[r2SCAN meta-GGA] ZrTi2Ga4 (I4/mmm), (001) surface: E_surf = 1.7 J m-2
[r2SCAN meta-GGA] (110)-oriented LiPd6In8 surface (Pm-3m): E_surf = 0.8 J m-2
[r2SCAN meta-GGA] (01-18)-oriented CdAlSbSe surface (R3m): E_surf = 0.5 J m-2
[r2SCAN meta-GGA] (10-12)-oriented LiSrVF6 surface (P-31c) (remark: perhaps lowered by a distortion): E_surf = 0.6 J m-2
[r2SCAN meta-GGA] ZnInAsTe (Pmm2), (112) surface: E_surf = 0.4 J m-2
[r2SCAN meta-GGA] (001)-oriented LiRhHfO4 surface (Imma) (remark: may be polar): E_surf = 1.4 J m-2
[r2SCAN+U] (110)-oriented NiTiTeO6 surface (P42nm): E_surf = 1.1 J m-2
[r2SCAN meta-GGA] (11-20)-oriented Bi6SnO12 surface (R-3) (remark: perhaps lowered by a distortion): E_surf = 0.2 J m-2
[r2SCAN meta-GGA] HgGa4Sb4Te (R3m), (11-23) surface: E_surf = 0.5 J m-2
[r2SCAN meta-GGA] BaCu3As2 (C2/m), (001) surface: E_surf = 0.7 J m-2
[r2SCAN meta-GGA] (021)-oriented La3Cu2In3 surface (Cmcm) (remark: perhaps lowered by a distortion): E_surf = 0.9 J m-2
[r2SCAN+rVV10] (110)-oriented NaIn5S8 surface (F-43m): E_surf = 0.5 J m-2
[r2SCAN meta-GGA] (001)-oriented Ta6Mo5Ir surface (Immm): E_surf = 2.9 J m-2
[r2SCAN meta-GGA] (30-1)-oriented Y5Au2 surface (C2/c): E_surf = 1.2 J m-2
[r2SCAN+rVV10] (121)-oriented Sr4N2Cl5 surface (Immm): E_surf = 0.4 J m-2
[r2SCAN meta-GGA] K3BAs2 (C2/c), (11-1) surface: E_surf = 0.2 J m-2
[r2SCAN+rVV10] (110)-oriented AgAlSiTe4 surface (I-4) (remark: may be polar): E_surf = 0.6 J m-2
[r2SCAN+rVV10] (0001)-oriented SrPd5 surface (P6/mmm): E_surf = 1.7 J m-2
[r2SCAN meta-GGA] (010)-oriented MgCdZn2S4 surface (Pc): E_surf = 0.5 J m-2
[r2SCAN+rVV10] (100)-oriented N2S3O surface (Cc) (remark: perhaps lowered by a distortion): E_surf = 0.2 J m-2
[r2SCAN meta-GGA] LiSbO3 (lithium antimonate) (R3c), (11-20) face: E_surf = 1.6 J m-2
[r2SCAN meta-GGA] (10-2)-oriented Ca2NdTaO6 surface (P21): E_surf = 1.3 J m-2
[r2SCAN meta-GGA] (101)-oriented SrCu2Si2 surface (I4/mmm): E_surf = 1.1 J m-2
[r2SCAN meta-GGA] Pt3S2 (R32), (10-14) surface (remark: perhaps lowered by a distortion): E_surf = 0.2 J m-2
[r2SCAN meta-GGA] Bi5O2S5 (C2/m), (201) surface (remark: perhaps lowered by a distortion): E_surf = 0.2 J m-2
[r2SCAN meta-GGA] (001)-oriented beta-silver selenide surface: E_surf = 0.4 J m-2
[r2SCAN meta-GGA] (010)-oriented MnPdO4 surface (Cmmm): E_surf = 1.2 J m-2
[r2SCAN+rVV10] (010)-oriented Hf5Pb2 surface (Cmcm): E_surf = 1.1 J m-2
[r2SCAN meta-GGA] (101)-oriented AgCu2PS4 surface (I-4): E_surf = 0.3 J m-2
[r2SCAN meta-GGA] (010)-oriented MgSbF5 surface (P21/c): E_surf = 0.3 J m-2
[r2SCAN meta-GGA] rhombohedral LaAlO3 (R-3c), (11-20) surface: E_surf = 1.5 J m-2
[r2SCAN meta-GGA] (11-1)-oriented CuNbO3 surface (C2/m): E_surf = 0.7 J m-2